* alpha-Al2O3 (R-3c), C on Al's site next to a vacancy of Al, charge -1, spin 1/2, about C1 symmetry, nucleus: Al with 6 O at 1.80 to 2.05 Å, 1.94 Å from the atom with the most spin: DFT-HSE06 quadrupole coupling eQVzz/h of ²⁷Al 6.08 MHz, field-gradient asymmetry η 0.26, net spin on the atom (in its Voronoi cell) -0.007 electrons, net s spin on the atom (in its PAW sphere) -0.002 electrons, net p spin on the atom (in its PAW sphere) -0.004 electrons, net d spin on the atom (in its PAW sphere) -0.001 electrons
* wurtzite aluminium nitride (P6₃mc), Nᵢ, charge +2, spin 1/2, about C1 symmetry, nucleus: Al with 4 N at 1.86 to 1.90 Å, 4.46 Å from the atom with the most spin: DD-PBE0 on HSE06 geometries quadrupole coupling eQVzz/h of ²⁷Al -4.17 MHz, net spin on the atom (in its Voronoi cell) 0.003 electrons